Simulation summary

Task: estimate the G₀W₀@HSE06 result for HgGa2Se3 (Pmma) (start: HSE06).
Answer: least direct gap by G0W0 from HSE06 1.42 eV and excess of the least direct gap over the band gap by G0W0 from HSE06 0.23 eV